Computed values

With r2SCAN, we obtain for A15 Ta₃Si a formation energy of -0.3 eV atom⁻¹. Experimentally, Ta3Si (P42/n) has a formation enthalpy of -154 kJ/mol (298 K).
Calculations on Cd2SnPbSb4 (space group I-4) with LDA yield a formation energy of 0.1 eV atom⁻¹.
Calculations on MgCd₂AsClI₂ (space group Pm) with HSE06 yield a formation energy of -0.9 eV atom⁻¹.
Calculations on Zr4AgCu (space group Cmmm) with r2SCAN yield a formation energy of -0.1 eV atom⁻¹.
Calculations on CaSn₄Se₃S₂ (space group Cm) with PBEsol yield a formation energy of -0.8 eV atom⁻¹.
Calculations on LaGaOS₂ (space group Pbcm) with BEEF-vdW yield a formation energy of -2.0 eV atom⁻¹.
Calculations on the lutetium sulfide Lu₂S₃ (space group P2₁/m) with r2SCAN yield a formation energy of -2.3 eV atom⁻¹.
Calculations on the zirconium vanadium carbide ZrV₂C₂ (space group R-3m) with PET-MAD-S 1.6 (machine-learned potential) yield a formation energy of -0.6 eV atom⁻¹.
With PBEsol, we obtain for Rb₂ZrCl₂Br₄ (space group C2/m) a formation energy of -1.8 eV atom⁻¹.
Calculations on the Ta-Ru-Ni compound Ta₂RuNi (space group P4/mmm) with r2SCAN+rVV10 yield a formation energy of -0.2 eV atom⁻¹.
With SCAN+rVV10, we obtain for the niobium vanadium ruthenium carbide NbVRuC (space group P-6m2) a formation energy of -0.4 eV atom⁻¹.
Calculations on Ba₂Bi₂O₂Te₃ (space group C2/m) with HSE06 yield a formation energy of -1.5 eV atom⁻¹.
Calculations on RbCu₃SSe (space group P3m1) with LDA yield a formation energy of -0.4 eV atom⁻¹.
Calculations on Ba4SbTe2Cl (space group I4/mmm) with mBEEF yield a formation energy of -2.0 eV atom⁻¹.
With LDA, we obtain for Cd₃In₃P₃SeS₂ (space group Cm) (remark: doubtful: it includes the strain energy of another functional's geometry) a formation energy of -0.4 eV atom⁻¹.
Calculations on Ca₂SbN₃ (space group C2/c) with HSE06 yield a formation energy of -0.5 eV atom⁻¹.
With HSE06, we obtain for Ba₂GeSe₄ (space group P2₁/m) a formation energy of -1.5 eV atom⁻¹.
Calculations on Li₂PbGeS₄ (space group I-42m) with PBEsol yield a formation energy of -0.9 eV atom⁻¹.
With LDA, we obtain for the hafnium titanium germanide HfTiGe (space group I4/mmm) (remark: doubtful: it includes the strain energy of another functional's geometry) a formation energy of -0.7 eV atom⁻¹.
Calculations on the indium aluminum nitride In₄Al₃N₇ (space group R3m) with SOGGA11 yield a formation energy of -0.3 eV atom⁻¹.
With PBEsol, we obtain for Nb₃AlC₂N₂ (space group P3m1) a formation energy of -0.5 eV atom⁻¹.
Calculations on HfZrMoRh (space group P4mm) with TPSS yield a formation energy of -0.5 eV atom⁻¹.
Calculations on KTlInTaSe₄ (space group I222) with HSE06 yield a formation energy of -0.8 eV atom⁻¹.
With SG4, we obtain for the tungsten molybdenum silicide W₂MoSi (space group Ama2) a formation energy of -0.2 eV atom⁻¹.
With r2SCAN, we obtain for ordered AgHg₂BSe₁.₅S₂.₅ (space group P1) a formation energy of -0.3 eV atom⁻¹.
Calculations on MgGeO₃ ilmenite with TM yield a formation energy of -2.3 eV atom⁻¹. Measurements on MgGeO3 (phase not stated) find a formation enthalpy of -1208.3 kJ/mol (298 K).
With SevenNet-l3i5 (machine-learned potential), we obtain for W3Cr (space group Fm-3m) a formation energy of 0.1 eV atom⁻¹.
With r2SCAN, we obtain for Sr₂SbBr (space group I4₁/amd) a formation energy of -1.8 eV atom⁻¹.
Calculations on the lanthanum yttrium scandium oxide La₂YScO₆ (space group P1) with PBEsol yield a formation energy of -3.5 eV atom⁻¹.
Calculations on the gold silver fluoride AuAgF₆ (space group R-3) with r2SCAN yield a formation energy of -1.2 eV atom⁻¹.
With r2SCAN+rVV10, we obtain for ordered In₀.₂₅Ga₀.₅Al₀.₂₅P (space group Cm) (remark: doubtful: it includes the strain energy of another functional's geometry) a formation energy of -0.5 eV atom⁻¹.
Calculations on the strontium lithium telluride SrLi₂Te₂ (space group I4/mmm) with r2SCAN yield a formation energy of -1.4 eV atom⁻¹.